Q: What does HSE06 on r²SCAN geometries give for an O atom (neighbours Ga at 1.83 Å (which has 3 O), In at 2.12 Å (5 O), In at 2.14 Å (6 O); 2.92 Å from the defect) at an O vacancy holding one H (charge 0; as H on metal; the missing O was bonded to 2 Ga and 1 Zn; nearest metals Zn at 1.7 Å, Ga at 1.7 Å, Ga at 2.7 Å, Ga at 3.6 Å and In at 3.8 Å) in InGaZnO4 (amorphous, low density, 4.75 g/cm³) (remark: not checked against measurements; a learned potential made the glass; it may ionize in a larger cell; this form is never the stable one in HSE06)?
A: The isotropic ¹⁷O hyperfine coupling is -67.8 MHz, the principal ¹⁷O hyperfine value (smallest in size) is -59.5 MHz, the principal ¹⁷O hyperfine value (middle in size) is -60.1 MHz and the principal ¹⁷O hyperfine value (largest in size) is -83.9 MHz.

Task: estimate the PBEsol + harmonic transition-state theory on rescaled r²SCAN geometries and vibrations result for H migration by the interstitial mechanism in TaN in P-62m (no tunneling, in the slowest direction, within the (001) plane) (remark: not checked against measurements).
Answer: log10 of the diffusivity in m²/s (100 °C) -47.2, log10 of the diffusivity in m²/s (400 °C) -28.8, log10 of the diffusivity in m²/s (800 °C) -20.2, activation energy of diffusion (Arrhenius slope at 400 °C) 3.06 eV and log10 of the diffusion prefactor D0 in m²/s (400 °C) -5.9

Task: estimate the RPBE result for a pseudomorphic Fe overlayer on Rh(100) (remark: the same calculation in r2SCAN+rVV10 missed its lab check on wetting).
Answer: energy per atom to add monolayer 1 from the unstrained bulk metal (negative if it wets) 0.03 eV, energy per atom to add monolayer 2 from the unstrained bulk metal 0.06 eV, energy per atom to add monolayer 3 from the unstrained bulk metal 0.01 eV, change in surface energy from the first monolayer, against the bulk metal 0.06 J/m², binding energy per atom of the first monolayer against free atoms (positive if bound) 4.24 eV and energy per atom to bury the first monolayer under the substrate's top layer -0.26 eV

Q: What does r²SCAN with spin–orbit coupling + Boltzmann transport with a constant relaxation time give for Ge1 Hf1 Ru1 in #189 (after r2SCAN structural relaxation) (remark: the same calculation in r2SCAN missed its lab check on Hall coefficients for a constant mean free path; a component's sign depends on the scattering that is assumed; so anisotropic that a polycrystal's value can lie far from the mean)?
A: The ordinary weak-field Hall coefficient at 295 K (negative if electron-like) (field along a) is 0.641 ×10⁻¹⁰ m³/C, the ordinary weak-field Hall coefficient at 295 K (negative if electron-like) (field along c) is -15.0 ×10⁻¹⁰ m³/C and the ordinary weak-field Hall coefficient at 295 K (negative if electron-like) (averaged over directions) is -4.59 ×10⁻¹⁰ m³/C.

Q: What does PBE0-D3(BJ)//ωB97X-D3(BJ) give for the gas-phase dissociative ionization e⁻ + BMeI → BI + CH3⁺ + 2 e⁻ (remark: not checked against measurements)?
A: The thermochemical threshold energy at 0 K is 13.24 eV.

Task: estimate the PBEsol result for Sn migration by the vacancy mechanism in β-Ga2O3 in C2/m (path: the lowest for long-range travel along one line, on Ga's site, paired with a vacancy of Ga, charge -2) (remark: depends on the cell's size; not checked against measurements).
Answer: migration barrier 2.83 eV, migration volume (positive if pressure raises the barrier) 1.4 Å³, slope of the migration barrier with tensile biaxial strain in the (001) plane 81 meV/% and slope of the migration barrier with tensile strain under uniaxial stress along [100] 96 meV/%

Q: What does detailed balance with unit sticking on r²SCAN+rVV10//rev-vdW-DF2 give for the adsorption system BH2OC(CH3)(CHC(CH3)(O)) on platinum (111) (remark: the same calculation in rev-vdW-DF2 missed its lab check on binding energies)?
A: The log10 of the desorption rate constant in s⁻¹ (200 °C) is 8.0, the log10 of the desorption rate constant in s⁻¹ (300 °C) is 9.8 and the log10 of the desorption rate constant in s⁻¹ (400 °C) is 11.0.

Task: estimate the r²SCAN+rVV10 result for a free-standing (001) film of 4 cation layers cut from polar orthorhombic (Pca21) HfO2 (polar axis c, with 2 H2O taken up on each face per 26 Å² cell) (remark: not checked against measurements; it may have no barrier to the lower form; sensitive to the arrangement of H; only metastable; the k-mesh can miss a band edge).
Answer: electron affinity (from the bulk band edge, polarization's positive face) -0.43 eV and electron affinity (from the bulk band edge, polarization's negative face) 0.29 eV

Q: What does r²SCAN give for Al-site Mg at the symmetric tilt grain boundary with (112) boundary plane and [1-10] tilt axis in θ-CuAl2 (substitutional at an Al site 2.0 Å from the GB plane, one solute per 0.83 nm²) (remark: not checked against measurements)?
A: The segregation energy from a substitutional site in bulk CuAl2 (negative if bound) is -0.20 eV.

Q: What does r²SCAN-D4//ωB97X-D3(BJ) give for the gas-phase ion-pair formation e⁻ + Ir(NMe2)3 → Ir(NMe2)2⁺ + NMe2⁻ + e⁻ (remark: not checked against measurements; a ground state's spin is unsure)?
A: The thermochemical threshold energy at 0 K is 9.43 eV.

Q: What does LDA give for Co-substituted polar orthorhombic ZrO2 with Co on 3.12% of cation sites and 1.56% of the O sites vacant to compensate it (cell and ions relaxed to zero stress, single Zr31CoO63 SQS cell, single-domain state, 1 along the long axis, 3 along P measured from the fluorite phase) (remark: not checked against measurements; the gap is narrow, which makes responses unsure)?
A: The piezoelectric constant d33 is -3.4 pm/V, the piezoelectric constant d31 is -0.7 pm/V, the piezoelectric constant d32 is -3.5 pm/V, the piezoelectric constant d15 is -2.3 pm/V, the piezoelectric constant d24 is 9.4 pm/V and the piezoelectric constant d33,f of a clamped film (along c) is -4.83 pm/V.

Task: estimate the r²SCAN+rVV10 result for Al adatom on a free-standing 1H-MoS2 monolayer with a nearest-neighbour S divacancy in the top layer (relaxed adsorption configuration, approached from below).
Answer: Bader charge of Al 1.03 e, Hirshfeld moment of Al 0.00 μB, net spin moment 1 μB, shortest Al-S distance 2.53 Å and shortest Al-Mo distance 3.24 Å

Task: estimate the HSE06 on r²SCAN geometries result for Ti-substituted InGaZnO4 (R3m, 25% of the Zn sublattice, 3.1×10²¹ cm⁻³) (periodically doped crystal, Ga and Zn segregated by layer, neutral dopants, cell held at the pristine r2SCAN size and shape, no spin-orbit interaction) (remark: not checked against measurements; dopant states pin the Fermi level, so the carrier count is an estimate; the valence band edge is ill-defined).
Answer: shift on doping of the fourth-lowest level into which the valence band edge splits (majority spin) -0.345 eV, spectral weight of the fourth-lowest level into which the valence band edge splits (majority spin) 26 %, shift on doping of the fifth-lowest level into which the valence band edge splits (majority spin) 6.581 eV and spectral weight of the fifth-lowest level into which the valence band edge splits (majority spin) 15 %

Q: What does HSE06 on r²SCAN+rVV10 geometries give for Mg in place of Hf at the 180° domain wall on (010) in polar orthorhombic (Pca21) Hf0.5Zr0.5O2 (with the tetragonal pattern reversed and the polar layers in register, which is locally Pbca, cations ordered in planes that alternate along c, charge -2, defect at (0, 0, 0) of the non-polar parent's cell, one defect per 53 Å² of wall, wall moving with oxygen crossing the cation plane) (remark: not checked against measurements; uncorrected for its images' field, which can attract the wall)?
A: The barrier for the wall to step through the defect (easier direction) is 0.995 eV, the barrier for the wall to step through the defect (harder direction) is 1.036 eV, the highest overall climb for the wall to pass the defect (easier direction) is 1.002 eV and the highest overall climb for the wall to pass the defect (harder direction) is 1.036 eV.

Q: What does transition-state theory on HSE06-D3(BJ)//r²SCAN+rVV10 give for MoO2Cl2 adsorbed on 4H-SiC(0001) slab with every top-layer silicon atom terminated by one hydrogen atom (surface cell area 0.98 nm², p = 10 Pa) (remark: not checked against measurements; on the hexagonally stacked one of this polytype's two terraces)?
A: The log10 of the equilibrium fractional coverage by the intact molecule, ignoring reactions (250 °C) is -8.3.

Q: What does ωB97M-V//ωB97X-D3(BJ) give for the gas-phase EI fragmentation SiH2Br2 + e⁻ → [SiHBr2]⁺ + H + 2e⁻ (remark: not checked against measurements)?
A: The thermochemical threshold energy at 0 K is 11.37 eV.

Task: estimate the PBEsol result for anatase-type TiO2 with Ti-site co-doping by 1 Al and 1 P per 16 formula units (most favorable arrangement found, P1 symmetry, no external stress) (remark: not checked against measurements).
Answer: lowest zone-center optical phonon (48-atom cell, no LO-TO splitting) 56 cm-1 and highest zone-center optical phonon (48-atom cell, no LO-TO splitting) 1035 cm-1

Task: estimate the B3LYP-D4/C-PCM with 12 explicit outer waters result for aqueous [MoCl3(OH)(H2O)2] (octahedral, triplet).
Answer: mean bond length from Mo to Cl 2.416 Å, mean bond length from Mo to hydroxide 1.877 Å, mean bond length from Mo to water 2.140 Å, number of hydrogen bonds donated to the outer waters 5 and number of hydrogen bonds accepted from the outer waters 3

Q: What does ωB97X-D3(BJ) give for gaseous HOF⁻ (doublet, in loosely held pieces, anion of: hypofluorous acid)?
A: The Hirshfeld charge on the O atom is -0.43 e, the Hirshfeld charge on the H atom is 0.04 e, the Hirshfeld charge on the F atom is -0.61 e, the Hirshfeld spin population on the O atom is 0.97, the Hirshfeld spin population on the H atom is 0.03 and the Hirshfeld spin population on the F atom is 0.00.

Q: What does RPBE//rev-vdW-DF2 give for the reaction Ru(acac)2(CO)2(g) + 1/3 CH3CH(CH3)OH(g) → Ru(s) + Hacac(g) + 1/3 CH3C(CH3)O(g) + 10/3 CH2CO(g) + 1/3 CO2(g) (Hacac: acetylacetone (enol), acac: acetylacetonate) (remark: this method missed its lab check, putting depositions too far uphill)?
A: The electronic reaction energy is 3.69 eV, the reaction free energy with each gas at 1 bar (200 °C) is 0.29 eV, the reaction free energy with each gas at 1 bar (300 °C) is -0.33 eV and the reaction free energy with each gas at 1 bar (400 °C) is -0.94 eV.

Task: estimate the rev-vdW-DF2//r²SCAN+rVV10 result for the reaction N-H* + WCl5 → N-WCl4* + HCl at a full inhibitor layer of acetylacetone (enol) (bound by Hacac + NH2* → C5H7O2* + NH3; 3.4 per nm²), less one molecule per cell, on amorphous Si3N4 with 4.3 NH2 and 4.3 NH per nm² (1.16 nm² cell) (remark: not checked against measurements; its edge-sharing tetrahedra may be unusually reactive; one patch of a glass that a learned potential made; the slab has a lower form).
Answer: reaction energy (from the separated reactants to the separated products) -0.27 eV

Q: What does r²SCAN+rVV10 give for the reaction H* + H* → H2(g) (recombinative desorption) at the two atoms of the upper terrace's last dimer (Si-H and Ge-H) on otherwise clean Si(001)-2×1 with rebonded SB steps (4.73 nm² cell) (remark: this method missed its lab check on barriers; a structure isn't fully relaxed; the steps were kept buckled, though a level form with spins is lower in some methods)?
A: The reverse barrier (from the adsorbed products) is 0.45 eV.

Q: What does B2GP-PLYP-D3(BJ)//ωB97X-D3(BJ) give for the gas-phase DEA reaction e⁻ + GaI → Ga⁻ + I (remark: not checked against measurements; an atom's spin-orbit lowering may be too small)?
A: The thermochemical threshold energy at 0 K is 3.34 eV.

Q: What does TASK on r²SCAN geometries give for SnO2 (P42/mnm) with Si on 3.12% of the Sn sites (8.6×10²⁰ cm⁻³) (periodic array of neutral dopants, at the undoped r2SCAN lattice, no spin-orbit coupling) (remark: the same calculation in HSE06 missed its lab check)?
A: The calculated change in the band gap on doping (between the host-like band edges) is -0.170 eV.

Q: What does r²SCAN+rVV10 give for the band of the bend of OH bonded to two Al (one mode per cell) at the reacting site before the step O-HfCl3* + H2O → O-HfCl2(OH)* + HCl (earlier: HfCl4 binds at O-H and loses Cl as HCl) on hydroxylated α-Al2O3(0001), with 15.3 bridging OH per nm² (1.4 nm² cell) (remark: not checked against measurements)?
A: The infrared intensity (per cell, field normal to the surface) is 16 km/mol.

Task: estimate the BEEF-vdW on rev-vdW-DF2 geometries result for an ordered monolayer of the sulfonic acid C6H6O3S (R-SO3H → RSO3* + ½ H2, R = phenyl) on pristine (111) facet of Cu (remark: not checked against measurements; a small difference, which magnifies errors).
Answer: reaction energy per added molecule (on going from 3.64 to 4.55 per nm², negative if favourable) -1.0 eV and reaction energy per added molecule (on going from 4.55 to 5.21 per nm², negative if favourable) 5.6 eV

Task: estimate the PBEsol result for rutile TiO2 with 1 Sn for Ti in 8 formula units ((001) film at -2% biaxial strain, space group C2/m) (remark: not checked against measurements; functionals give different space groups).
Answer: strain energy relative to the stress-free cell 27.4 meV per formula unit and mean in-plane stress (positive if tensile) -7.1 GPa

Task: estimate the PBE0-D3(BJ) on r²SCAN+rVV10 geometries result for the reaction Si-O + H2O → Si-OH + H-O of one molecule with one Si-O bond in Zn2SiO4 glass (lowest located in a site search for this bond type) (remark: barely checked against measurements; a learned potential made the glass; probably about 0.2 eV too low, to judge by coupled cluster on molecules; the search is unsure in glasses with a metal; the molecule may have easier ways to react).
Answer: transition-state energy (relative to the free gas and the empty glass) -0.22 eV

Task: estimate the dielectric-dependent range-separated hybrid r²SCAN result for substitutional Br on the Se site in freestanding 1T-ZrSe2 monolayer (remark: a shallow level, mostly set by the cell's size; depends on the cell's size; such values missed their lab check).
Answer: transition level above valence band (+1/0) 1.30 eV, transition level below conduction band (+1/0) 0.52 eV and transition level relative to the vacuum level (+1/0) -5.20 eV

Task: estimate the r²SCAN+rVV10//rev-vdW-DF2 result for Rh(CH2CHCHCH)_ads → Rh_ads + CH2CHCHCH_ads on rhodium (111) (remark: the same calculation in rev-vdW-DF2 missed its lab check; the slab's lower magnetic state isn't used).
Answer: activation barrier from the adsorbed reactant 0.53 eV

Q: What does DD-PBE0 on r²SCAN geometries give for Tl interstitial in hydrogenated amorphous silicon nitride (a-SiN:H, 20 at.% H) (E_F − E_VBM = E_g/2) (remark: not checked against measurements; the glass is a bond-switching model; the guest binds to a flaw of the glass in some cells)?
A: The most stable charge state is 1 e.

Task: estimate the HSE06-D3(BJ)//r²SCAN+rVV10 result for the reaction Ga(hfac)3* → Ga vacancy + Ga(hfac)3(g) at a top Ga atom (originally bonded to 5 F) on amorphous GaF3 (1.39 nm² cell) (remark: not checked against measurements; a state may be metastable; crowded by its periodic images; one site of one small amorphous model).
Answer: desorption energy of the etch product 0.74 eV